Calculated properties

Within DFT (r2SCAN), Ti₃Ga₂N (P4₁32) is found to have a ΔHf of -1.01 eV per atom. Within DFT (r2SCAN), Y₂Pt₂In (P4/mbm) is found to have a ΔHf of -1.19 eV per atom. Within DFT (r2SCAN), Zr4BN (Cmmm) is found to have a ΔHf of -0.86 eV per atom. Hf₃Fe₈Zn (R3m) was studied in DFT (r2SCAN), where its ΔHf equals -0.16 eV per atom. Ho₂MgGe₂ (P4/mbm) was studied in DFT (r2SCAN), where its ΔHf equals -0.88 eV per atom. BiSbSeBr (R-3m) was studied in r2SCAN+rVV10, where its ΔHf equals -0.45 eV per atom. CsCl-type CaCd was studied in DFT (r2SCAN), where its ΔHf equals -0.37 eV per atom. ScSb3Te6 (P21/m) was studied in HSE06+D3, where its ΔHf equals -0.39 eV per atom. HfSnO₄ (Cmmm) was studied in r2SCAN+rVV10, where its ΔHf equals -2.88 eV per atom. Within DFT (r2SCAN), defect pyrochlore CsW₂O₆ is found to have a ΔHf of -2.35 eV per atom. Ir₃Sn₇ (Im-3m) was studied in DFT (r2SCAN), where its ΔHf equals -0.25 eV per atom. ZnAl₂Se₂S₂ (C2) was studied in hybrid DFT (HSE06), where its ΔHf equals -1.07 eV per atom. Ti₆Rh₇Al₁₆ (Fm-3m) was studied in DFT (r2SCAN), where its ΔHf equals -0.80 eV per atom. LiSc₅Cd₆ (Immm) was studied in DFT (r2SCAN), where its ΔHf equals -0.30 eV per atom. Within DFT (r2SCAN), W₃Mo (Fm-3m) is found to have a ΔHf of -0.01 eV per atom. Mg₇Tl₂ (P-31m) was studied in DFT (r2SCAN), where its ΔHf equals 0.00 eV per atom. Hf₂TiN (Immm) was studied in DFT (r2SCAN), where its ΔHf equals -1.02 eV per atom. Within r2SCAN+rVV10, NaRhO₂ (P6₃/mmc) is found to have a ΔHf of -1.36 eV per atom. CeAuCd (P-62m) was studied in DFT (r2SCAN), where its ΔHf equals -0.67 eV per atom. CsPd₂Sb (Pmmn) was studied in r2SCAN+rVV10, where its ΔHf equals -0.48 eV per atom. Within DFT (r2SCAN), Ba2YNi3O7 (Pmmm) is found to have a ΔHf of -2.19 eV per atom. Within optB86b-vdW, Ti2PTe2 (R-3m) is found to have a ΔHf of -0.95 eV per atom. SrLu2S4 (Pnma) was studied in DFT (r2SCAN), where its ΔHf equals -2.41 eV per atom. Within r2SCAN+rVV10, Mg2CdZn2S5 (I-4m2) is found to have a ΔHf of -1.19 eV per atom. LaY₇O₁₂ (C2/c) was studied in hybrid DFT (HSE06), where its ΔHf equals -3.68 eV per atom. Ti₉SnO₂₀ (C2/m) was studied in hybrid DFT (HSE06), where its ΔHf equals -3.02 eV per atom. HfIr₂ (I4₁/amd) was studied in r2SCAN+rVV10, where its ΔHf equals -0.92 eV per atom. Within DFT (r2SCAN), NpPu₆O₁₂ (R-3) is found to have a ΔHf of -3.55 eV per atom. AsTe3 (R-3m) was studied in r2SCAN+rVV10, where its ΔHf equals 0.10 eV per atom. Zr₄ON (I4₁md) was studied in DFT (r2SCAN), where its ΔHf equals -1.67 eV per atom. W₂Mo₃Si₃ (Ibam) was studied in DFT (r2SCAN), where its ΔHf equals -0.30 eV per atom. Within DFT (r2SCAN), TcIr₃Al₄ (Pmmm) is found to have a ΔHf of -0.91 eV per atom.